Calculated properties

We ran r2SCAN on an extra Pt atom in amorphous NbN (relaxed from the largest voids, mean over sites) (remark: a learned potential made the glass) and found that its Bader effective charge of Pt at the easiest hop's saddle, positive for electron loss is -0.82 e, its Bader volume of Pt at the saddle point of the lowest-barrier hop is 20.9 Å3, its magnetic moment of Pt at the saddle point of the jump with the lowest migration barrier is 0 μ_B and its minimum Pt–neighbour separation at the saddle point of the most facile hop is 2.22 Å. When C on Si's site with added H near the interface of nitrided SiO2 on 4H-SiC(11-20) (Δz = 0.9 Å into 4H-SiC from interface 1) is calculated with TASK (remark: one site in one model; the passivant doesn't stay bonded at the defect; the same calculation in HSE06 missed its lab check), the +1/0 trap level above the valence band edge of 4H-SiC is 1.94 eV and the 0/-1 trap level above the valence band edge of 4H-SiC is 1.96 eV. We ran DD-r²SCAN on a F_O center in C-type Y2O3 (N↑ − N↓ equivalent to 1 μB at q = 0 and 0 μB at q = -1, higher-lying local minimum at q = -1) and found that its generalised configuration coordinate offset ΔQ between the 0 and -1 charge states is 2.15 amu^½ Å and its peak atomic displacement for the 0/-1 charge-state pair is 0.13 Å. We ran RPBE on a single Au adatom on 1.5% biaxially tensile-strained Ru(0001) (remark: the same calculation in r2SCAN+rVV10 missed its lab check on metal adatoms) and found that its energy change on adsorbing an isolated atom on the surface (negative if bound) is -2.790 eV. We ran RPBE on rescaled r²SCAN geometries on a freestanding [2-1-10]-oriented nanowire, 0.66 nm in diameter, of Ni2Al3 (P-3m1) (10 atoms/cell, cell formula Al6Ni4) and found that its N(E_F) is 0.781 states/(eV atom). When the transition state of the gas-phase ligand exchange Pt(acac)2 + BCl3 → Pt(acac)Cl + BCl2OC(CH3)(CHC(CH3)(O)) (singlet path, step 2 of 2; acac: acetylacetonate) is calculated with ωB97X-D3(BJ), the Pt–O distance (bond broken in the reaction) is 2.03 Å, the Mayer bond order of the Pt–O bond broken in the reaction is 0.45, the B–Cl distance (bond broken in the reaction) is 2.84 Å, the Mayer bond order of the B–Cl bond broken in the reaction is 0.19, the Pt–Cl distance (bond formed in the reaction) is 2.29 Å and the MBO of the Pt–Cl bond that forms in the reaction is 0.75. We ran HSE06 on Sb migration by the interstitial mechanism in rhombohedral LaAlO3 (R-3c) (path: the lowest for long-range travel, charge +3) (remark: rough, as the host's stress is far from linear; a rival form or path lies close; an unconfirmed saddle; not checked against measurements) and found that its activation volume for migration (positive when the barrier increases with pressure) is 6.2 Å3, its ∂E_m/∂ε_biax in the (001) plane, tensile strain positive is -130 meV/%, its minimum strain derivative of the migration barrier over orientations, uniaxial stress along [100] (tensile strain positive) is -89 meV/% and its upper limit over orientations of the slope of hopping barrier versus tensile strain, uniaxial loading along [100] is 44 meV/%. We ran PBEsol on HSE06 geometries on the P_C–Sc_Si complex in 4H-SiC (4H polytype, charge +1, spin 1/2, on the quasi-cubic site of C and the quasi-cubic site of Si, about Cs symmetry, nucleus: P with 3 Si at 2.14 to 2.16 Å and 1 Sc at 2.43 Å, part of the defect, 3.32 Å from the atom with the most spin) and found that its N↑ − N↓ in the atom's Voronoi cell is 0.010 electrons. We ran PBE0-D3(BJ)//ωB97X-D3(BJ) on Cl⁻ production by DEA to gas-phase BCl2(NC4H8) with BCl(NC4H8) as the neutral fragment (ligand: pyrrolidino) (remark: not checked against measurements) and found that its 0 K thermochemical threshold energy is 1.61 eV. When an As_O center in rutile SnO2 (P42/mnm) (q = +3, As relaxed into a vacancy–As_i-like complex, phonon–electron scattering omitted, n_def = 1 × 10^20 cm^-3, directional avg.) is calculated with PBEsol (partly with r²SCAN force constants) + T-matrix and Boltzmann transport (remark: the same calculation in r2SCAN missed its lab check on dopants that give free carriers; the defect's scattering is probably a little low), the LTC at room temperature with the defect modelled solely by changes in interatomic force constants is 18.2 W/(m K). When an In atom (with a share of the trapped electrons; neighbours O at 2.12, 2.15, 2.21 and 2.33 Å; nearest metal Ga at 2.63 Å; 1.85 Å from the defect) at an O vacancy (charge 0; the missing O was bonded to 1 In and 2 Ga; nearest metals Ga at 1.4 Å, In at 1.9 Å, Ga at 2.2 Å, In at 3.6 Å and Ga at 3.7 Å) in amorphous InGaO_x (In/Ga = 1/1) is calculated with LAK on r²SCAN geometries (remark: such values missed their lab check, which had only other elements; a learned potential made the glass; the sign means little, as η is near 1), the ¹¹⁵In C_Q is -306 MHz and the electric field gradient asymmetry parameter is 0.98. We ran PBEsol on HSE06 geometries on a Re_Si center in beta-Si3N4 (charge +1, spin 1, about Cs symmetry, nucleus: Si with 4 N at 1.73 to 1.76 Å, 3.25 Å from the atom with the most spin, mean of 2 alike) and found that its N↑ − N↓ in the atom's Voronoi cell is 0.017 electrons. We ran r2SCAN on the Si_Ge–Si_Ge complex in quartz-type GeO2 (charge 0, C1 symmetry, local vibrational mode: the 12th highest of 16, in a phonon gap) and found that its proportion of the vibrational mode's kinetic energy carried by an O neighbour 1.63 Å away from the Si of the defect (lesser share of 2 such neighbours) is 0.03 and its fraction of the mode's kinetic energy on a nearby Ge atom is 0.02. When the reaction O-Sn(iPr)(NMe2)2* + H2O → O-Sn(iPr)(NMe2)(OH)* + HNMe2 (co-reactant's ligand exchange; following O-H* + Sn(iPr)(NMe2)3 → O-Sn(iPr)(NMe2)2* + HNMe2; the grafted Sn is bonded to one O of the surface) on α-cristobalite SiO2(101) with a single-silanol surface concentration of 4.9 × 10¹⁴ cm⁻² (computational cell spanning 1.63 nm^2) is calculated with HSE06-D3(BJ)//r²SCAN+rVV10, the calculated HOMO–LUMO gap of the thin slab before reaction (including surface states) is 5.01 eV, the highest occupied level of the slab relative to the vacuum level before the reaction is -6.09 eV, the energy of the slab's lowest unoccupied state relative to the vacuum level before reaction is -1.08 eV, the calculated energy gap of the thin slab including surface states at the reaction's saddle point is 4.99 eV, the calculated post-reaction bandgap of the thin slab with surface states included and any volatile product desorbed is 4.79 eV and the highest occupied level of the slab relative to the vacuum level after the reaction and removal of any gaseous product is -6.44 eV. When an O atom (bonded to 1 In and 3 Ga; to 1 In and 2 Ga without the defect; 3.31 Å from the defect) at an O vacancy (charge +2; the missing O was bonded to 2 In and 1 Ga; nearest metals Ga at 2.6 Å, In at 2.6 Å, In at 2.8 Å, In at 3.2 Å and In at 3.4 Å) in amorphous InGaO_x (In/Ga = 2/1) is calculated with r2SCAN (remark: not checked against measurements; a learned potential made the glass; includes a lasting rearrangement of the glass; without the cell's charged background, about 0.2 eV higher per unit of positive charge; with the core hole its sign may differ), the ΔE_B(O 1s, initial state) with respect to the pristine-film O average is 0.49 eV and the initial-state O 1s core-level shift (CLS) from the same atom's binding energy in the pristine structure is 0.22 eV. We ran r²SCAN+rVV10 on a N_S center in orthorhombic Sb2S3 (at the 4c position, 3 × Sb at ⟨d⟩ = 2.75 Å) (remark: a lower state may be missing) and found that its unpaired electron count at charge +5 is 0.0 and its unpaired electron count at charge -1 is 0.0. When the Ta_Hf–Y_Hf complex in m-HfO2 (charge -1, spin 1/2, about C1 symmetry, nucleus: Hf with 7 O at 2.01 to 2.28 Å, 3.4 Å from the atom with the most spin) is calculated with PBEsol on HSE06 geometries (remark: hardly checked against measurements for such a metal; the isotropic part lacks core polarization), the ¹⁷⁷Hf isotropic hyperfine parameter a_iso is 3.00 MHz and the dipolar ¹⁷⁷Hf hyperfine coupling constant T (A∥ = a_iso + 2T) is 0.69 MHz. When Pd in solid solution in ZrB2 (P6/mmm) (chemical-potential range limited by precipitation of the pure elements or by vacancies forming spontaneously, without other compounds as competing phases) is calculated with RPBE on r²SCAN geometries (remark: the same calculation in r2SCAN missed its lab check; may not be converged with the cell's size; this route is in doubt), the equilibrium activation energy for diffusion by the Zr vacancy mechanism, relative to its most stable site (Zr-rich limit) is 11.50 eV and the equilibrium activation energy for diffusion by the Zr vacancy mechanism, relative to its most stable site (B-rich limit) is 6.12 eV. When gaseous WF6(thf) (name: hexafluoro(tetrahydrofuran)tungsten) is calculated with G0W0@ωB97X-D3(BJ)//ωB97X-D3(BJ) (remark: not checked against measurements), the ionisation energy of occupied level 1, counted from the highest, degenerate levels grouped is 11.5 eV, the ionisation energy of occupied level 2, counted from the highest, degenerate levels grouped is 13.2 eV, the ionisation energy of occupied level 3, counted from the highest, degenerate levels grouped is 13.3 eV, the ionisation energy of occupied level 4, counted from the highest, degenerate levels grouped is 13.5 eV, the ionisation energy of occupied level 5, counted from the highest, degenerate levels grouped is 13.7 eV and the ionisation energy of occupied level 6, counted from the highest, degenerate levels grouped is 13.8 eV. When a free-standing 1.12 nm thick (110) film of W (Im-3m) (5 atomic layers, with 7 H atoms/nm² adsorbed in an ordered layer on the top face) is calculated with r2SCAN, the relaxed interlayer spacing d_1,2 (layers numbered from the top) is 2.181 Å, the relaxed interlayer spacing d_2,3 (layers numbered from the top) is 2.248 Å and the relaxed interlayer spacing d_3,4 (layers numbered from the top) is 2.252 Å. When Sb-substituted ScSi(010) (Sc-terminated, one Sc → Sb, site depth 2.6 Å) (axes c < a < b) is calculated with RPBE on rescaled rev-vdW-DF2 geometries (remark: the same calculation in rev-vdW-DF2 missed its lab check on pure metals), the E_subst for Sb replacing Sc, with μ(Sb) = E(SbH3, gas) − (3/2)E(H2, gas) and μ(Sc) = E(solid Sc) per atom is 1.93 eV and the energy of the impurity at this site relative to the same kind of site 4.8 Å deep (negative means more stable here) is -0.23 eV. We ran PBEsol on the band of the Zr-O stretch of O bonded to two Zn and Zr (mixed with the symmetric Zn-O stretch of O bonded to two Zn and Zr; one mode per cell) at the reacting site after the step O-ZrCl3* + H2O → O-ZrCl2(OH)* + HCl (earlier: ZrCl4 binds at O-H and loses Cl as HCl) on amorphous InGaZnO4 surface carrying 6.9 × 10¹⁴ OH/cm² (slab model with a cell area of 1.2 nm²) (remark: one small patch, and a learned potential made the glass; other bonds also changed, which the equation doesn't show; the product may have lower forms) and found that its bond length averaged over the stretching bonds is 1.954 Å. When a Zn atom (bonded to 4 O; 3.76 Å from the defect) at interstitial H (charge -1; as H on metal; nearest metals Zn at 1.6 Å, Zn at 1.7 Å, Zn at 2.7 Å, In at 2.9 Å and Zn at 3.2 Å) in amorphous InZnO_x (In/Zn = 1/3) is calculated with r2SCAN (remark: such values missed their lab check; a learned potential made the glass; usually not the lowest form at this charge; includes a lasting rearrangement of the glass), the C_Q(⁶⁷Zn) is 7.5 MHz and the electric field gradient asymmetry parameter is 0.61. When the reactant complex of the gas-phase reaction Hf(MeCp)2(CH3)2 + SiF(OH)(OSiH3)2 → Hf(OSiF(OSiH3)2)(MeCp)2(CH3) + CH4 (singlet; second reactant: a molecular model of a silanol beside a fluoride; surface modeled: silica) is calculated with ωB97X-D3(BJ), the ΔS(298 K, 1 bar) relative to separated reactants is -206.0 J/(mol K) and the overall charge on the first reactant's atoms by Hirshfeld (stockholder) partitioning is 0.07 e.